## amorphous SiO2 with 4.1 OH per nm², reaction CH3O3S* + H2 → MeSO3H + H* at a full inhibitor layer of methanesulfonic acid (bound by MeSO3H + OH* → CH3SO3* + H2O; 3.4 per nm²), 1.45 nm² cell, gas at 10 Pa
transition-state theory on r2SCAN+rVV10 results
remark: this method missed its lab check on layers' densities and losses; one patch of a glass that a learned potential made; the loss may only thin the layer; the slab has a lower form
log10 of the net rate per site in s⁻¹ at 150 °C, ignoring competing reactions: -18.4
log10 of the net rate per site in s⁻¹ at 250 °C, ignoring competing reactions: -14.4
log10 of the net rate per site in s⁻¹ at 350 °C, ignoring competing reactions: -11.8
log10 of the net rate per site in s⁻¹ at 450 °C, ignoring competing reactions: -9.9

## a-HfO<sub>2</sub> (6.7 OH/nm²), reaction [C4H10O3P]H* + HfI4 → [C4H10O3P]HfI3* + HI at a full inhibitor layer of butylphosphonic acid (bound by BuPO3H2 + OH* → PC4H10O3* + H2O; 3.3 per nm²), 1.19 nm² supercell, gas pressure 10 Pa
transition-state theory on HSE06-D3(BJ)//r2SCAN+rVV10 results
remark: not checked against measurements; from a constrained structure, not a true saddle; one patch of a glass that a learned potential made; the top may be a constrained point on the way into the layer; with estimated vibrations
log10 of the net rate per site in s⁻¹ at 150 °C, ignoring competing reactions: 3.9
log10 of the net rate per site in s⁻¹ at 250 °C, ignoring competing reactions: 3.3
log10 of the net rate per site in s⁻¹ at 350 °C, ignoring competing reactions: 2.5

## bare Mo(110) slab, reaction [C5H14NSi]* + Mo(NtBu)2(NMe2)2 → NMe2* + [C5H14NSi]Mo(NtBu)2(NMe2)* (Mo(NtBu)2(NMe2)2 = bis(tert-butylimido)bis(dimethylamido)molybdenum) at a full inhibitor layer of (dimethylamino)trimethylsilane (bound by SiMe3(NMe2) → SiC5H14N* + ½ H2; 2.0 per nm²), 1.54 nm² supercell, gas pressure 10 Pa
transition-state theory on r2SCAN+rVV10 results
remark: not checked against measurements; the product can fall back, so it assumes a further step that takes 1 s; with estimated vibrations
log10 of the net rate per site in s⁻¹ at 150 °C, ignoring competing reactions: -7.7
log10 of the net rate per site in s⁻¹ at 250 °C, ignoring competing reactions: -9.7
log10 of the net rate per site in s⁻¹ at 350 °C, ignoring competing reactions: -11.2

## bare Ru(0001), reaction [C4H6O]H* + RuO4 → [C4H6O]ORuO2(OH)* at a full inhibitor layer of butanal (bound by butanal → C4H7O* + ½ H2; 3.8 per nm²), 1.57 nm² cell, gas at 10 Pa
transition-state theory on optB88-vdW//r2SCAN+rVV10 results
remark: not checked against measurements; its electronic state is in doubt; the adsorbed precursor is ionized, so this holds only at about one per cell; with estimated vibrations
log10 of the net rate per site in s⁻¹ at 150 °C, ignoring competing reactions: 4.2
log10 of the net rate per site in s⁻¹ at 250 °C, ignoring competing reactions: 4.1
log10 of the net rate per site in s⁻¹ at 350 °C, ignoring competing reactions: 3.4

## amorphous Si3N4 with 4.3 NH2 and 4.3 NH per nm², reaction N-H* + HfCl4 → N-HfCl3* + HCl at a full inhibitor layer of butanoic acid (bound by nPrCOOH + NH2* → C4H7O2* + NH3; 4.3 per nm²), 1.16 nm² cell, gas at 10 Pa
transition-state theory on ωB97M-V//r2SCAN+rVV10 results
remark: not checked against measurements; from a constrained structure, not a true saddle; its edge-sharing tetrahedra may be unusually reactive; one patch of a glass that a learned potential made; the slab has a lower form; the true top may be higher; with estimated vibrations
log10 of the net rate per site in s⁻¹ at 150 °C, ignoring competing reactions: -5.8
log10 of the net rate per site in s⁻¹ at 250 °C, ignoring competing reactions: -3.3
log10 of the net rate per site in s⁻¹ at 350 °C, ignoring competing reactions: -3.0

## bare Cu(111) slab, reaction Hf(NMe2)4 → C8H23HfN4* + H* (by C-H scission; Hf(NMe2)4 = tetrakis(dimethylamido)hafnium) at a full inhibitor layer of pyridine (bound by pyridine → C5H4N* + ½ H2; 4.7 per nm²), 1.48 nm² supercell, gas pressure 10 Pa
transition-state theory on optB88-vdW//r2SCAN+rVV10 results
remark: not checked against measurements; a product has no bond to the surface, and might desorb; assumes that the H is carried off; the inhibitors move aside, over an unknown barrier; with estimated vibrations
log10 of the net rate per site in s⁻¹ at 150 °C, ignoring competing reactions: -28.7
log10 of the net rate per site in s⁻¹ at 250 °C, ignoring competing reactions: -24.3
log10 of the net rate per site in s⁻¹ at 350 °C, ignoring competing reactions: -21.2

## a-Al<sub>2</sub>O<sub>3</sub> (7.2 OH/nm²), reaction [C2H3O2]* + Mo(C6H6)2 → [C2H3O2]Mo(C6H6)* + C6H6 at a full inhibitor layer of acetic acid (bound by AcOH + OH* → C2H3O2* + H2O; 5.4 per nm²), less one molecule per cell,, 1.11 nm² supercell, gas pressure 10 Pa
transition-state theory on HSE06-D3(BJ)//r2SCAN+rVV10 results
remark: not checked against measurements; a lower path may exist; a structure isn't fully relaxed; from a constrained structure, not a true saddle; one patch of a glass that a learned potential made; the constraint may raise the top; the reference layer relaxed to a lower form; the slab has a lower form; the true top may be higher; with estimated vibrations
log10 of the net rate per site in s⁻¹ at 150 °C, ignoring competing reactions: -23.6
log10 of the net rate per site in s⁻¹ at 250 °C, ignoring competing reactions: -19.3
log10 of the net rate per site in s⁻¹ at 350 °C, ignoring competing reactions: -16.3

## bare TiN(100), reaction [C4H7O]* + MoF6 → F* + [C4H7O]MoF5* at a full inhibitor layer of butanal (bound by butanal → C4H7O* + ½ H2; 5.6 per nm²), less one molecule per cell,, 1.78 nm² cell, gas at 10 Pa
transition-state theory on optB88-vdW//r2SCAN+rVV10 results
remark: not checked against measurements; a lower path may exist; from a constrained structure, not a true saddle; the product can fall back, so it assumes a further step that takes 1 s; the top may be a constrained point on the way into the layer; with estimated vibrations
log10 of the net rate per site in s⁻¹ at 250 °C, ignoring competing reactions: -11.1
log10 of the net rate per site in s⁻¹ at 400 °C, ignoring competing reactions: -8.6
log10 of the net rate per site in s⁻¹ at 550 °C, ignoring competing reactions: -7.0